Calculated properties

wurtzite AlN with 12.5% Be and 12.5% Zr on the cation sublattice, cell and ions relaxed to zero stress, one Al36Be6Zr6N48 SQS cell, single ferroelectric domain by PBEsol (remark: the same calculation in r2SCAN+rVV10 missed its lab check; linear only in small strains) -> piezoelectric constant d31 -5.6 pm/V, piezoelectric constant d15 -2.6 pm/V
yttrium- and scandium-doped Pca2_1 Hf0.5Zr0.5O2 with the two dopants on 6.25% and 6.25% of the cation sites respectively and 3.12% of the O sites vacant for charge compensation, fully relaxed (zero stress), one Hf14Zr14Y2Sc2O62 SQS realization, single ferroelectric domain, Voigt axes 1 ∥ long lattice vector and 3 ∥ P counted from fluorite by r2SCAN+rVV10 (remark: not checked against measurements; the polar phase is strongly distorted) -> piezoelectric constant d31 16.0 pm/V, piezoelectric constant d32 -6.3 pm/V, piezoelectric constant d15 6.7 pm/V, piezoelectric constant d24 24.1 pm/V
cerium-doped ZrO2 in the polar Pca2_1 phase, Ce on 25% of cation sites, fully relaxed (zero stress), one Zr24Ce8O64 SQS realization, single ferroelectric domain, Voigt axes 1 ∥ long lattice vector and 3 ∥ P counted from fluorite by HSE06 (remark: not checked against measurements; the polar phase is strongly distorted) -> piezoelectric constant d31 -1.1 pm/V, piezoelectric constant d32 -2.1 pm/V, piezoelectric constant d15 -1.9 pm/V, piezoelectric constant d24 10.3 pm/V
aluminum- and gallium-doped Pca2_1 ZrO2 with the two dopants on 3.12% and 3.12% of the cation sites respectively and 1.56% of the O sites vacant for charge compensation, fully relaxed (zero stress), one Zr30AlGaO63 SQS realization, single ferroelectric domain, Voigt axes 1 ∥ long lattice vector and 3 ∥ P counted from fluorite by LDA (remark: not checked against measurements) -> piezoelectric constant d31 -1.9 pm/V, piezoelectric constant d32 -3.3 pm/V, piezoelectric constant d15 -5.9 pm/V, piezoelectric constant d24 18.2 pm/V
aluminum- and silicon-doped Pca2_1 Hf0.5Zr0.5O2 with the two dopants on 12.5% and 6.25% of the cation sites respectively and 3.12% of the O sites vacant for charge compensation, fully relaxed (zero stress), one Hf13Zr13Al4Si2O62 SQS realization, single ferroelectric domain, Voigt axes 1 ∥ long lattice vector and 3 ∥ P counted from fluorite by HSE06 (remark: not checked against measurements; the polar phase is strongly distorted; uncertain, as one strain is very soft) -> piezoelectric constant d31 -8.4 pm/V, piezoelectric constant d32 -0.7 pm/V, piezoelectric constant d15 -25.9 pm/V, piezoelectric constant d24 11.9 pm/V
polar orthorhombic (Pca21) Hf0.5Zr0.5O2 with Er on 12.5% of the cation sites and compensating vacancies on 3.12% of the O sites, stress-free, one quasi-random Hf14Zr14Er4O62 cell, single domain, axis 1 the long one and 3 along the polarization as counted from fluorite by HSE06 (remark: not checked against measurements) -> piezoelectric constant d31 1.4 pm/V, piezoelectric constant d32 -2.9 pm/V, piezoelectric constant d15 3.2 pm/V, piezoelectric constant d24 8.8 pm/V
wurtzite AlN with Li on 16.7% of the cation sites and Ta on 16.7% of the cation sites, stress-free, one quasi-random Al32Li8Ta8N48 cell, single domain by PBEsol (remark: the same calculation in r2SCAN+rVV10 missed its lab check; uncertain, as one strain is very soft) -> piezoelectric constant d31 -29.4 pm/V, piezoelectric constant d15 -1.3 pm/V
polar orthorhombic Hf0.5Zr0.5O2 (space group Pca2_1) with 6.25% of the cations replaced by La and 6.25% by P, fully relaxed (zero stress), one Hf14Zr14La2P2O64 SQS realization, single ferroelectric domain, Voigt axes 1 ∥ long lattice vector and 3 ∥ P counted from fluorite by LDA (remark: not checked against measurements; the polar phase is strongly distorted; a more distorted form of the stress-free polar phase is lower; uncertain, as one strain is very soft) -> piezoelectric constant d31 11.3 pm/V, piezoelectric constant d32 -17.1 pm/V, piezoelectric constant d15 11.2 pm/V, piezoelectric constant d24 8.8 pm/V
wurtzite GaN with 33.3% Ca and 16.7% Nb on the cation sublattice, cell and ions relaxed to zero stress, one Ga24Ca16Nb8N48 SQS cell, single ferroelectric domain by r2SCAN+rVV10 (remark: this method missed its lab check; uncertain, as one strain is very soft) -> piezoelectric constant d31 -8.8 pm/V, piezoelectric constant d15 -6.9 pm/V
Y-doped polar orthorhombic Hf0.5Zr0.5O2 (Pca2₁) with Y on 18.8% of cation sites and charge-compensating vacancies on 4.69% of O sites, fully relaxed (zero stress), one Hf13Zr13Y6O61 SQS realization, single ferroelectric domain, Voigt axes 1 ∥ long lattice vector and 3 ∥ P counted from fluorite by HSE06 (remark: not checked against measurements; the polar phase is strongly distorted; a more distorted form of the stress-free polar phase is lower) -> piezoelectric constant d31 0.0 pm/V, piezoelectric constant d32 -1.6 pm/V, piezoelectric constant d15 1.2 pm/V, piezoelectric constant d24 9.2 pm/V
polar orthorhombic (Pca21) Hf0.5Zr0.5O2 with Al on 12.5% of the cation sites and Nb on 12.5% of the cation sites, stress-free, one quasi-random Hf12Zr12Al4Nb4O64 cell, single domain, axis 1 the long one and 3 along the polarization as counted from fluorite by LDA (remark: not checked against measurements; uncertain, as one strain is very soft) -> piezoelectric constant d31 -5.8 pm/V, piezoelectric constant d32 -1.7 pm/V, piezoelectric constant d15 -3.8 pm/V, piezoelectric constant d24 15.2 pm/V
B-doped wurtzite GaN with B on 20.8% of cation sites, cell and ions relaxed to zero stress, one Ga38B10N48 SQS cell, single ferroelectric domain by r2SCAN (remark: the same calculation in r2SCAN+rVV10 missed its lab check) -> piezoelectric constant d31 -0.9 pm/V, piezoelectric constant d15 -1.9 pm/V
La-doped polar orthorhombic Hf0.5Zr0.5O2 (Pca2₁) with La on 18.8% of cation sites and charge-compensating vacancies on 4.69% of O sites, fully relaxed (zero stress), one Hf13Zr13La6O61 SQS realization, single ferroelectric domain, Voigt axes 1 ∥ long lattice vector and 3 ∥ P counted from fluorite by r2SCAN (remark: not checked against measurements; the polar phase is strongly distorted) -> piezoelectric constant d31 -3.8 pm/V, piezoelectric constant d32 -0.7 pm/V, piezoelectric constant d15 -0.1 pm/V, piezoelectric constant d24 8.6 pm/V
polar orthorhombic (Pca21) HfO2 with Y on 12.5% of the cation sites and compensating vacancies on 3.12% of the O sites, with the dopants clustered on neighbouring sites, stress-free, Hf28Y4O62 cell, single domain, axis 1 the long one and 3 along the polarization as counted from fluorite by LDA (remark: not checked against measurements) -> piezoelectric constant d31 1.0 pm/V, piezoelectric constant d32 -2.3 pm/V, piezoelectric constant d15 4.2 pm/V, piezoelectric constant d24 10.6 pm/V
wurtzite ZnO doped with Sc (4.17% of cation sites), charge-compensated by cation vacancies (2.08% of cation sites), cell and ions relaxed to zero stress, one Zn45Sc2O48 SQS cell, single ferroelectric domain by r2SCAN (remark: the same calculation in r2SCAN+rVV10 missed its lab check) -> piezoelectric constant d31 -10.6 pm/V, piezoelectric constant d15 -12.5 pm/V
cerium-doped Hf0.5Zr0.5O2 in the polar Pca2_1 phase, Ce on 25% of cation sites, fully relaxed (zero stress), one Hf12Zr12Ce8O64 SQS realization, single ferroelectric domain, Voigt axes 1 ∥ long lattice vector and 3 ∥ P counted from fluorite by r2SCAN+rVV10 (remark: not checked against measurements) -> piezoelectric constant d31 -0.2 pm/V, piezoelectric constant d32 -2.0 pm/V, piezoelectric constant d15 -0.9 pm/V, piezoelectric constant d24 9.4 pm/V
Y-doped polar orthorhombic Hf0.5Zr0.5O2 (Pca2₁) with Y on 12.5% of cation sites and charge-compensating vacancies on 3.12% of O sites, fully relaxed (zero stress), one Hf14Zr14Y4O62 SQS realization, single ferroelectric domain, Voigt axes 1 ∥ long lattice vector and 3 ∥ P counted from fluorite by r2SCAN+rVV10 (remark: not checked against measurements) -> piezoelectric constant d31 2.7 pm/V, piezoelectric constant d32 -3.6 pm/V, piezoelectric constant d15 4.0 pm/V, piezoelectric constant d24 10.3 pm/V
Er-doped polar orthorhombic HfO2 (Pca2₁) with Er on 18.8% of cation sites and charge-compensating vacancies on 4.69% of O sites, fully relaxed (zero stress), one Hf26Er6O61 SQS realization, single ferroelectric domain, Voigt axes 1 ∥ long lattice vector and 3 ∥ P counted from fluorite by r2SCAN+rVV10 (remark: not checked against measurements; the polar phase is strongly distorted) -> piezoelectric constant d31 3.5 pm/V, piezoelectric constant d32 -0.5 pm/V, piezoelectric constant d15 6.0 pm/V, piezoelectric constant d24 9.4 pm/V
polar orthorhombic ZrO2 (space group Pca2_1) with 6.25% of the cations replaced by Ba and 6.25% by W, fully relaxed (zero stress), one Zr28Ba2W2O64 SQS realization, single ferroelectric domain, Voigt axes 1 ∥ long lattice vector and 3 ∥ P counted from fluorite by LDA (remark: not checked against measurements; uncertain, as one strain is very soft) -> piezoelectric constant d31 -2.9 pm/V, piezoelectric constant d32 0.3 pm/V, piezoelectric constant d15 -2.5 pm/V, piezoelectric constant d24 15.4 pm/V
Pca2_1 Hf0.5Zr0.5O2:Si with 6.25% Si on the cation sublattice and 3.12% uncompensated O vacancies on the O sublattice, fully relaxed (zero stress), one Hf15Zr15Si2O62 SQS realization, single ferroelectric domain, Voigt axes 1 ∥ long lattice vector and 3 ∥ P counted from fluorite by HSE06 (remark: not checked against measurements; the polar phase is strongly distorted; uncertain, as one strain is very soft) -> piezoelectric constant d31 -22.8 pm/V, piezoelectric constant d32 -0.7 pm/V, piezoelectric constant d15 -46.2 pm/V, piezoelectric constant d24 4.7 pm/V
Pca2₁ ZrO2 with 12.5% La on cation sites and compensating vacancies on 3.12% of O sites, dopants filling adjacent cation planes perpendicular to the b axis in turn, zero stress, Zr28La4O62 supercell, single domain, axis 1 ∥ long axis, axis 3 ∥ P (fluorite reference) by PBEsol (remark: not checked against measurements; linear only in small strains) -> piezoelectric constant d31 1.5 pm/V, piezoelectric constant d32 -4.1 pm/V, piezoelectric constant d15 -6.0 pm/V, piezoelectric constant d24 7.8 pm/V
wurtzite GaN with Ca on 25% of the cation sites and Ta on 12.5% of the cation sites, stress-free, one quasi-random Ga30Ca12Ta6N48 cell, single domain by r2SCAN (remark: the same calculation in r2SCAN+rVV10 missed its lab check) -> piezoelectric constant d31 -3.2 pm/V, piezoelectric constant d15 -8.2 pm/V
polar orthorhombic (Pca21) ZrO2 with Al on 6.25% of the cation sites and compensating vacancies on 1.56% of the O sites, stress-free, one quasi-random Zr30Al2O63 cell, single domain, axis 1 the long one and 3 along the polarization as counted from fluorite by PBEsol (remark: not checked against measurements) -> piezoelectric constant d31 -2.9 pm/V, piezoelectric constant d32 -4.8 pm/V, piezoelectric constant d15 -5.5 pm/V, piezoelectric constant d24 18.3 pm/V
Sb-doped polar orthorhombic Hf0.5Zr0.5O2 (Pca2₁) with Sb on 12.5% of cation sites and charge-compensating vacancies on 3.12% of O sites, fully relaxed (zero stress), one Hf14Zr14Sb4O62 SQS realization, single ferroelectric domain, Voigt axes 1 ∥ long lattice vector and 3 ∥ P counted from fluorite by HSE06 (remark: not checked against measurements; uncertain, as one strain is very soft) -> piezoelectric constant d31 -8.9 pm/V, piezoelectric constant d32 -3.4 pm/V, piezoelectric constant d15 -28.9 pm/V, piezoelectric constant d24 9.6 pm/V
gadolinium- and germanium-doped Pca2_1 ZrO2 with the two dopants on 12.5% and 6.25% of the cation sites respectively and 3.12% of the O sites vacant for charge compensation, fully relaxed (zero stress), one Zr26Gd4Ge2O62 SQS realization, single ferroelectric domain, Voigt axes 1 ∥ long lattice vector and 3 ∥ P counted from fluorite by PBEsol (remark: not checked against measurements; the polar phase is strongly distorted) -> piezoelectric constant d31 7.7 pm/V, piezoelectric constant d32 -2.9 pm/V, piezoelectric constant d15 2.3 pm/V, piezoelectric constant d24 15.0 pm/V
polar orthorhombic (Pca21) Hf0.5Zr0.5O2 with Ga on 12.5% of the cation sites and Nb on 12.5% of the cation sites, stress-free, one quasi-random Hf12Zr12Ga4Nb4O64 cell, single domain, axis 1 the long one and 3 along the polarization as counted from fluorite by PBEsol (remark: not checked against measurements; uncertain, as one strain is very soft) -> piezoelectric constant d31 -11.6 pm/V, piezoelectric constant d32 -3.0 pm/V, piezoelectric constant d15 -9.0 pm/V, piezoelectric constant d24 13.9 pm/V
tellurium-doped Hf0.5Zr0.5O2 in the polar Pca2_1 phase, Te on 12.5% of cation sites, fully relaxed (zero stress), one Hf14Zr14Te4O64 SQS realization, single ferroelectric domain, Voigt axes 1 ∥ long lattice vector and 3 ∥ P counted from fluorite by HSE06 (remark: not checked against measurements) -> piezoelectric constant d31 -3.8 pm/V, piezoelectric constant d32 -1.0 pm/V, piezoelectric constant d15 -6.9 pm/V, piezoelectric constant d24 6.9 pm/V
oxygen-deficient, strontium-doped ZrO2 in the polar Pca21 structure (compensating vacancies on 3.12% of O sites, dopants on 6.25% of cation sites and filling adjacent cation layers one by one along the c axis), zero stress, Zr30Sr2O62 supercell, single domain, axis 1 ∥ long axis, axis 3 ∥ P (fluorite reference) by r2SCAN (remark: not checked against measurements) -> piezoelectric constant d31 -0.4 pm/V, piezoelectric constant d32 -6.6 pm/V, piezoelectric constant d15 -2.8 pm/V, piezoelectric constant d24 8.9 pm/V
wurtzite Al0.67Sc0.33N with 8.33% Ca and 8.33% Hf on the cation sublattice, cell and ions relaxed to zero stress, one Al24Sc16Hf4Ca4N48 SQS cell, single ferroelectric domain by PBEsol (remark: the same calculation in r2SCAN+rVV10 missed its lab check; uncertain, as one strain is very soft) -> piezoelectric constant d31 -44.0 pm/V, piezoelectric constant d15 -1.8 pm/V
yttrium- and titanium-doped Pca2_1 ZrO2 with the two dopants on 6.25% and 3.12% of the cation sites respectively and 1.56% of the O sites vacant for charge compensation, fully relaxed (zero stress), one Zr29Y2TiO63 SQS realization, single ferroelectric domain, Voigt axes 1 ∥ long lattice vector and 3 ∥ P counted from fluorite by PBEsol (remark: not checked against measurements; uncertain, as one strain is very soft) -> piezoelectric constant d31 -2.4 pm/V, piezoelectric constant d32 -3.0 pm/V, piezoelectric constant d15 -2.4 pm/V, piezoelectric constant d24 11.0 pm/V